Calculated properties

compound & system & method & remark & result \\
\hline
amorphous InGaZnO4 (cooled at 270 K/ps) & In atom (neighbours O at 2.07, 2.12, 2.17, 2.18 and 2.20 Å; nearest metal In at 3.29 Å; 6.44 Å from the defect) at an O vacancy holding one H (charge 0; as H on metal; the missing O was bonded to 2 In and 1 Zn; nearest metals In at 2.0 Å, Zn at 2.1 Å, In at 2.6 Å, Ga at 3.2 Å and Ga at 3.3 Å) & LAK on r2SCAN geometries & a learned potential made the glass; it may ionize in a larger cell; this form is never the stable one in HSE06 & net s spin on the atom (in its PAW sphere) 0.008 electrons; net p spin on the atom (in its PAW sphere) 0.002 electrons; net d spin on the atom (in its PAW sphere) 0.000 electrons \\
amorphous Ga-Zn oxide (Ga:Zn = 2:1) & O atom (neighbours Ga at 1.98 Å (which has 4 O), Zn at 2.03 Å (4 O), Zn at 2.09 Å (4 O), Zn at 2.09 Å (4 O); 2.44 Å from the defect) at an O vacancy holding two H (charge +1; as H2; the missing O was bonded to 2 Ga and 2 Zn; nearest metals Ga at 2.2 Å, Ga at 2.3 Å, Zn at 2.3 Å, Zn at 2.4 Å and Zn at 3.4 Å) & HSE06 on r2SCAN geometries & a learned potential made the glass; this form is never the stable one in HSE06 & net s spin on the atom (in its PAW sphere) 0.007 electrons; net p spin on the atom (in its PAW sphere) 0.043 electrons \\
a-Ga2O3 & Ga atom (neighbours O at 1.83, 1.87, 1.87 and 1.88 Å; nearest metal Ga at 2.97 Å; 4.08 Å from the defect) at an O vacancy with one H 3.4 Å away (charge 0; as H on metal; the missing O was bonded to 3 Ga; the metals nearest to the vacant site are Ga at 2.2 Å, Ga at 2.4 Å, Ga at 2.6 Å, Ga at 3.1 Å and Ga at 3.3 Å) & DFT (r2SCAN) & a learned potential made the glass; this form is never the stable one in HSE06 & net s spin on the atom (in its PAW sphere) 0.002 electrons; net p spin on the atom (in its PAW sphere) 0.003 electrons; net d spin on the atom (in its PAW sphere) 0.001 electrons \\
a-GaZnO (Ga:Zn = 1:2) & Zn atom (neighbours O at 1.88, 1.90 and 1.92 Å; nearest metal Ga at 3.08 Å; 2.07 Å from the defect) at an O vacancy with one H 2.1 Å away (charge 0; as H on metal; the missing O was bonded to 1 Ga and 3 Zn; the metals nearest to the vacant site are Ga at 1.7 Å, Zn at 2.1 Å, Zn at 2.4 Å, Zn at 2.4 Å and Zn at 3.3 Å) & HSE06 on r2SCAN geometries & a learned potential made the glass; it may ionize in a larger cell; this form is never the stable one in HSE06 & net s spin on the atom (in its PAW sphere) 0.003 electrons; net p spin on the atom (in its PAW sphere) 0.006 electrons; net d spin on the atom (in its PAW sphere) 0.010 electrons \\
a-GaZnO (Ga:Zn = 1:1) & O atom (neighbours Ga at 1.90 Å (which has 4 O), Ga at 1.96 Å (4 O), Zn at 1.99 Å (3 O), Zn at 2.19 Å (4 O); 2.9 Å from the defect) at an O vacancy with one H 2.5 Å away (charge 0; as H on metal; the missing O was bonded to 1 Ga and 2 Zn; the metals nearest to the vacant site are Ga at 1.6 Å, Zn at 1.7 Å, Zn at 2.3 Å, Ga at 3.2 Å and Ga at 3.4 Å) & HSE06 on r2SCAN geometries & a learned potential made the glass; this form is never the stable one in HSE06 & net s spin on the atom (in its PAW sphere) 0.004 electrons; net p spin on the atom (in its PAW sphere) 0.040 electrons \\
amorphous In-Ga-Zn-O (In:Ga:Zn = 1:4:1) & O atom (neighbours Ga at 1.85 Å (which has 4 O), Zn at 2.01 Å (4 O), Zn at 2.07 Å (5 O); 3.06 Å from the defect) at an O vacancy holding one H (charge 0; as H on metal; the missing O was bonded to 1 In, 1 Ga and 1 Zn; nearest metals Zn at 2.3 Å, Ga at 2.4 Å, In at 2.6 Å, Ga at 2.9 Å and Zn at 3.1 Å) & LAK on r2SCAN geometries & a learned potential made the glass; this form is never the stable one in HSE06 & net s spin on the atom (in its PAW sphere) 0.011 electrons; net p spin on the atom (in its PAW sphere) 0.102 electrons \\
amorphous In-Ga-Zn-O (In:Ga:Zn = 4:2:3) & In atom (neighbours O at 2.11, 2.13, 2.19 and 2.23 Å; nearest metal Ga at 3.12 Å; 2.22 Å from the defect) with the most spin in its sphere at an O vacancy with one H 3.1 Å away (charge 0; as H on metal; the missing O was bonded to 1 In, 1 Ga and 2 Zn; the metals nearest to the vacant site are Zn at 1.9 Å, In at 2.2 Å, In at 2.4 Å, Ga at 2.7 Å and Ga at 3.4 Å) & DFT (r2SCAN) & a learned potential made the glass; it may ionize in a larger cell; this form is never the stable one in HSE06 & net s spin on the atom (in its PAW sphere) 0.101 electrons; net p spin on the atom (in its PAW sphere) 0.058 electrons; net d spin on the atom (in its PAW sphere) 0.006 electrons \\
a-InGaO (In:Ga = 2:1) & In atom (neighbours O at 2.05, 2.13, 2.18, 2.25, 2.25 and 2.31 Å; nearest metal In at 2.94 Å; 6.07 Å from the defect) at an O vacancy holding one H (charge 0; as H on metal; the missing O was bonded to 2 In and 2 Ga; nearest metals In at 1.8 Å, Ga at 2.1 Å, In at 2.5 Å, Ga at 2.9 Å and In at 3.0 Å) & HSE06 on r2SCAN geometries & a learned potential made the glass; it may ionize in a larger cell; this form is never the stable one in HSE06 & net s spin on the atom (in its PAW sphere) 0.003 electrons; net p spin on the atom (in its PAW sphere) 0.001 electrons; net d spin on the atom (in its PAW sphere) 0.000 electrons \\
a-GaZnO (Ga:Zn = 5:1) & Zn atom (neighbours O at 1.91, 2.00 and 2.12 Å; H at 1.73 Å; nearest metal Ga at 3.24 Å; 1.73 Å from the defect) at an O vacancy holding one H (charge 0; as H on metal; the missing O was bonded to 2 Ga and 1 Zn; nearest metals Ga at 1.6 Å, Ga at 1.9 Å, Zn at 2.3 Å, Ga at 3.0 Å and Ga at 3.3 Å) & HSE06 on r2SCAN geometries & a learned potential made the glass; this form is never the stable one in HSE06 & net s spin on the atom (in its PAW sphere) 0.026 electrons; net p spin on the atom (in its PAW sphere) 0.030 electrons; net d spin on the atom (in its PAW sphere) 0.011 electrons \\
a-InZnO (In:Zn = 1:5) & O atom (neighbours Zn at 1.98 Å (which has 4 O), Zn at 2.03 Å (4 O), In at 2.11 Å (3 O), In at 2.34 Å (5 O); 3.35 Å from the defect) at an O vacancy with one H 2.7 Å away (charge 0; as H on metal; the missing O was bonded to 1 In and 2 Zn; the metals nearest to the vacant site are In at 1.7 Å, Zn at 2.2 Å, Zn at 2.5 Å, Zn at 2.6 Å and Zn at 3.1 Å) & HSE06 on r2SCAN geometries & a learned potential made the glass; this form is never the stable one in HSE06 & net s spin on the atom (in its PAW sphere) 0.003 electrons; net p spin on the atom (in its PAW sphere) 0.052 electrons \\
amorphous In-Ga-Zn-O (In:Ga:Zn = 2:1:3) & In atom (neighbours O at 2.06, 2.09, 2.11, 2.23 and 2.23 Å; nearest metal Ga at 3.00 Å; 3.19 Å from the defect) at an O vacancy with one H 3.5 Å away (charge 0; as H on metal; the missing O was bonded to 1 Ga and 3 Zn; the metals nearest to the vacant site are Zn at 1.6 Å, Zn at 2.0 Å, Zn at 2.0 Å, Zn at 2.2 Å and Zn at 3.2 Å) & LAK on r2SCAN geometries & a learned potential made the glass; this form is never the stable one in HSE06 & net s spin on the atom (in its PAW sphere) 0.001 electrons; net p spin on the atom (in its PAW sphere) 0.002 electrons; net d spin on the atom (in its PAW sphere) 0.004 electrons \\
amorphous In-Ga-Zn oxide (In:Ga:Zn = 5:1:6) & In atom (neighbours O at 2.13, 2.14, 2.16, 2.19, 2.31 and 2.35 Å; nearest metal Zn at 3.00 Å; 5.01 Å from the defect) at an O vacancy holding one H (charge 0; as H on metal; the missing O was bonded to 2 In and 2 Zn; nearest metals In at 1.7 Å, In at 2.1 Å, Zn at 2.5 Å, Zn at 2.7 Å and Zn at 2.9 Å) & LAK on r2SCAN geometries & a learned potential made the glass; it may ionize in a larger cell; this form is never the stable one in HSE06 & net s spin on the atom (in its PAW sphere) 0.001 electrons; net p spin on the atom (in its PAW sphere) 0.001 electrons; net d spin on the atom (in its PAW sphere) 0.000 electrons \\
amorphous Ga-Zn oxide (Ga:Zn = 1:5) & Zn atom (neighbours O at 1.95, 2.01, 2.03 and 2.15 Å; nearest metal Zn at 2.73 Å; 5.11 Å from the defect) at an O vacancy holding one H (charge 0; as H on metal; the missing O was bonded to 2 Ga and 1 Zn; nearest metals Ga at 1.7 Å, Zn at 2.0 Å, Ga at 2.9 Å, Zn at 3.0 Å and Zn at 3.3 Å) & LAK on r2SCAN geometries & a learned potential made the glass; it may ionize in a larger cell; this form is never the stable one in HSE06 & net s spin on the atom (in its PAW sphere) 0.003 electrons; net p spin on the atom (in its PAW sphere) 0.002 electrons; net d spin on the atom (in its PAW sphere) 0.000 electrons \\
amorphous In-Ga oxide (In:Ga = 1:1) & O atom (neighbours Ga at 1.83 Å (which has 4 O), Ga at 1.86 Å (3 O), Ga at 2.07 Å (5 O); 3.28 Å from the defect) at an O vacancy holding one H (charge 0; as H on metal; the missing O was bonded to 2 In and 1 Ga; nearest metals Ga at 2.0 Å, In at 2.0 Å, In at 2.1 Å, In at 3.7 Å and Ga at 3.7 Å) & LAK on r2SCAN geometries & a learned potential made the glass; it may ionize in a larger cell; this form is never the stable one in HSE06 & net s spin on the atom (in its PAW sphere) 0.011 electrons; net p spin on the atom (in its PAW sphere) 0.058 electrons \\
a-InZnO (In:Zn = 2:1) & In atom (neighbours O at 2.01, 2.07, 2.11 and 2.44 Å; H at 1.82 Å; nearest metal Zn at 2.97 Å; 1.82 Å from the defect) at an O vacancy holding one H (charge 0; as H on metal; the missing O was bonded to 3 In; nearest metals In at 2.1 Å, In at 2.2 Å, In at 2.8 Å, In at 2.9 Å and In at 3.5 Å) & DFT (r2SCAN) & a learned potential made the glass; the structure isn't a minimum in HSE06; this form is never the stable one in HSE06 & net s spin on the atom (in its PAW sphere) 0.002 electrons; net p spin on the atom (in its PAW sphere) 0.003 electrons; net d spin on the atom (in its PAW sphere) 0.001 electrons \\